Simulation summary

HSE06+SOC gives free carriers (electrons) in α-cristobalite silica a Seebeck coefficient at 300 K (doping 1e+18 per cm³) of -412 μV/K, a Seebeck coefficient at 300 K (doping 1e+19 per cm³) of -221 μV/K and a Seebeck coefficient at 300 K (doping 1e+20 per cm³) of -73 μV/K.
r2SCAN+SOC gives holes in HoAgSn (space group P63mc) (remark: The undoped crystal's own electrons and holes change the coefficient by 10 μV/K or more up to 10²⁰ per cm³ at 300 K, up to 10²⁰ at 600 K and up to 10²¹ at 900 K, and the second set's often at heavier doping and lower temperature too. Those values, of which some even have their sign reversed, hang on the overlap, and on giving electrons and holes the same relaxation time. r2SCAN can close a real gap. In the DFT code and without spin-orbit coupling, HSE06 gives these bands no gap) a Seebeck coefficient at 300 K (doping 1e+18 per cm³) of -14 μV/K, a Seebeck coefficient at 300 K (doping 1e+19 per cm³) of -14 μV/K, a Seebeck coefficient at 300 K (doping 1e+20 per cm³) of -14 μV/K and a Seebeck coefficient at 300 K (doping 1e+21 per cm³) of 8 μV/K.
HSE06+SOC predicts that free carriers (electrons) in Sr3SeS2 (space group Immm) has a Seebeck coefficient at 300 K (doping 1e+18 per cm³) of -491 μV/K, a Seebeck coefficient at 300 K (doping 1e+19 per cm³) of -296 μV/K, a Seebeck coefficient at 300 K (doping 1e+20 per cm³) of -122 μV/K and a Seebeck coefficient at 300 K (doping 1e+21 per cm³) of -29 μV/K.
r2SCAN+SOC gives holes in RbHoSe2 (space group R-3m) a Seebeck coefficient at 300 K (doping 1e+18 per cm³) of 444 μV/K, a Seebeck coefficient at 300 K (doping 1e+19 per cm³) of 253 μV/K, a Seebeck coefficient at 300 K (doping 1e+20 per cm³) of 103 μV/K and a Seebeck coefficient at 300 K (doping 1e+21 per cm³) of 33 μV/K.
HSE06+SOC gives free carriers (electrons) in ZnInAlSe4 (space group I-4) a Seebeck coefficient at 300 K (doping 1e+18 per cm³) of -281 μV/K, a Seebeck coefficient at 300 K (doping 1e+19 per cm³) of -113 μV/K and a Seebeck coefficient at 300 K (doping 1e+20 per cm³) of -31 μV/K.
r2SCAN+SOC gives free carriers (electrons) in PbCdOCl2 (space group P2_1/c) a Seebeck coefficient at 300 K (doping 1e+18 per cm³) of -578 μV/K, a Seebeck coefficient at 300 K (doping 1e+19 per cm³) of -382 μV/K, a Seebeck coefficient at 300 K (doping 1e+20 per cm³) of -205 μV/K and a Seebeck coefficient at 300 K (doping 1e+21 per cm³) of -76 μV/K.
r2SCAN+SOC predicts that holes in SrNb4O11 (space group P6322) has a Seebeck coefficient at 300 K (doping 1e+18 per cm³) of 643 μV/K, a Seebeck coefficient at 300 K (doping 1e+19 per cm³) of 447 μV/K, a Seebeck coefficient at 300 K (doping 1e+20 per cm³) of 270 μV/K and a Seebeck coefficient at 300 K (doping 1e+21 per cm³) of 146 μV/K.
r2SCAN+SOC predicts that holes in Cu4TiTe4 (space group I-42m) (remark: The undoped crystal's own electrons and holes change the coefficient by 10 μV/K or more up to 10¹⁹ per cm³ at 900 K, and the second set's often at heavier doping and lower temperature too. Those values hang on the gap, and on giving electrons and holes the same relaxation time. r2SCAN usually makes a gap too narrow. HSE06 gives these bands a gap of 1.47 eV) has a Seebeck coefficient at 300 K (doping 1e+18 per cm³) of 602 μV/K, a Seebeck coefficient at 300 K (doping 1e+19 per cm³) of 406 μV/K, a Seebeck coefficient at 300 K (doping 1e+20 per cm³) of 227 μV/K and a Seebeck coefficient at 300 K (doping 1e+21 per cm³) of 101 μV/K.
r2SCAN+SOC predicts that free carriers (electrons) in triclinic calcium arsenate fluoride apatite has a Seebeck coefficient at 300 K (doping 1e+18 per cm³) of -404 μV/K, a Seebeck coefficient at 300 K (doping 1e+19 per cm³) of -213 μV/K and a Seebeck coefficient at 300 K (doping 1e+20 per cm³) of -68 μV/K.
r2SCAN+SOC gives free holes in sodium thioantimonate (space group I-43m) a Seebeck coefficient at 300 K (doping 1e+18 per cm³) of 620 μV/K, a Seebeck coefficient at 300 K (doping 1e+19 per cm³) of 423 μV/K, a Seebeck coefficient at 300 K (doping 1e+20 per cm³) of 235 μV/K and a Seebeck coefficient at 300 K (doping 1e+21 per cm³) of 86 μV/K.
HSE06+SOC gives free carriers (electrons) in hexagonal lanthanum hydroxide a Seebeck coefficient at 300 K (doping 1e+18 per cm³) of -429 μV/K, a Seebeck coefficient at 300 K (doping 1e+19 per cm³) of -236 μV/K, a Seebeck coefficient at 300 K (doping 1e+20 per cm³) of -82 μV/K and a Seebeck coefficient at 300 K (doping 1e+21 per cm³) of -18 μV/K.
r2SCAN+SOC gives free carriers (electrons) in K2CuTaSe4 (space group Fddd) a Seebeck coefficient at 300 K (doping 1e+18 per cm³) of -662 μV/K, a Seebeck coefficient at 300 K (doping 1e+19 per cm³) of -464 μV/K, a Seebeck coefficient at 300 K (doping 1e+20 per cm³) of -268 μV/K and a Seebeck coefficient at 300 K (doping 1e+21 per cm³) of -90 μV/K.
HSE06+SOC gives free carriers (electrons) in potassium pentasulfide (space group P2_12_12_1) a Seebeck coefficient at 300 K (doping 1e+18 per cm³) of -572 μV/K, a Seebeck coefficient at 300 K (doping 1e+19 per cm³) of -376 μV/K, a Seebeck coefficient at 300 K (doping 1e+20 per cm³) of -195 μV/K and a Seebeck coefficient at 300 K (doping 1e+21 per cm³) of -56 μV/K.
r2SCAN+SOC predicts that electrons in Sr3Ga2N4 (space group C2/c) has a Seebeck coefficient at 300 K (doping 1e+18 per cm³) of -316 μV/K, a Seebeck coefficient at 300 K (doping 1e+19 per cm³) of -138 μV/K and a Seebeck coefficient at 300 K (doping 1e+20 per cm³) of -38 μV/K.
HSE06+SOC predicts that free holes in zirconium disulfide (space group R-3m) has a Seebeck coefficient at 300 K (doping 1e+18 per cm³) of 602 μV/K, a Seebeck coefficient at 300 K (doping 1e+19 per cm³) of 403 μV/K, a Seebeck coefficient at 300 K (doping 1e+20 per cm³) of 206 μV/K and a Seebeck coefficient at 300 K (doping 1e+21 per cm³) of 54 μV/K.
HSE06+SOC gives free holes in BaSrMgTeO6 (space group F-43m) a Seebeck coefficient at 300 K (doping 1e+18 per cm³) of 727 μV/K, a Seebeck coefficient at 300 K (doping 1e+19 per cm³) of 529 μV/K, a Seebeck coefficient at 300 K (doping 1e+20 per cm³) of 333 μV/K and a Seebeck coefficient at 300 K (doping 1e+21 per cm³) of 151 μV/K.
HSE06+SOC gives free carriers (electrons) in o-phosphorus pentoxide a Seebeck coefficient at 300 K (doping 1e+18 per cm³) of -414 μV/K, a Seebeck coefficient at 300 K (doping 1e+19 per cm³) of -222 μV/K and a Seebeck coefficient at 300 K (doping 1e+20 per cm³) of -73 μV/K.
HSE06+SOC gives electrons in C2H6BiN9OS (space group P-1) a Seebeck coefficient at 300 K (doping 1e+18 per cm³) of -690 μV/K, a Seebeck coefficient at 300 K (doping 1e+19 per cm³) of -492 μV/K, a Seebeck coefficient at 300 K (doping 1e+20 per cm³) of -292 μV/K and a Seebeck coefficient at 300 K (doping 1e+21 per cm³) of -87 μV/K.
r2SCAN+SOC predicts that free holes in C5H6BiCl4N (space group Cc) has a Seebeck coefficient at 300 K (doping 1e+18 per cm³) of 595 μV/K, a Seebeck coefficient at 300 K (doping 1e+19 per cm³) of 398 μV/K, a Seebeck coefficient at 300 K (doping 1e+20 per cm³) of 210 μV/K and a Seebeck coefficient at 300 K (doping 1e+21 per cm³) of 78 μV/K.
HSE06+SOC gives electrons in C12H6Li2O4 (space group P21/c) a Seebeck coefficient at 300 K (doping 1e+18 per cm³) of -689 μV/K, a Seebeck coefficient at 300 K (doping 1e+19 per cm³) of -490 μV/K, a Seebeck coefficient at 300 K (doping 1e+20 per cm³) of -293 μV/K and a Seebeck coefficient at 300 K (doping 1e+21 per cm³) of -105 μV/K.
HSE06+SOC predicts that free holes in Ba2HfTiO6 (space group P4mm) has a Seebeck coefficient at 300 K (doping 1e+18 per cm³) of 639 μV/K, a Seebeck coefficient at 300 K (doping 1e+19 per cm³) of 442 μV/K, a Seebeck coefficient at 300 K (doping 1e+20 per cm³) of 248 μV/K and a Seebeck coefficient at 300 K (doping 1e+21 per cm³) of 75 μV/K.
HSE06+SOC gives free carriers (electrons) in 1T-platinum diselenide (space group P-3m1) a Seebeck coefficient at 300 K (doping 1e+18 per cm³) of -105 μV/K, a Seebeck coefficient at 300 K (doping 1e+19 per cm³) of -147 μV/K, a Seebeck coefficient at 300 K (doping 1e+20 per cm³) of -120 μV/K and a Seebeck coefficient at 300 K (doping 1e+21 per cm³) of -79 μV/K.
HSE06+SOC predicts that holes in Ba2MgAsP (space group Cmc21) has a Seebeck coefficient at 300 K (doping 1e+18 per cm³) of 463 μV/K, a Seebeck coefficient at 300 K (doping 1e+19 per cm³) of 272 μV/K, a Seebeck coefficient at 300 K (doping 1e+20 per cm³) of 127 μV/K and a Seebeck coefficient at 300 K (doping 1e+21 per cm³) of 58 μV/K.
r2SCAN+SOC gives free carriers (electrons) in SrTa2O3(PO4)2 (space group R-3m) a Seebeck coefficient at 300 K (doping 1e+18 per cm³) of -506 μV/K, a Seebeck coefficient at 300 K (doping 1e+19 per cm³) of -310 μV/K, a Seebeck coefficient at 300 K (doping 1e+20 per cm³) of -131 μV/K and a Seebeck coefficient at 300 K (doping 1e+21 per cm³) of -79 μV/K.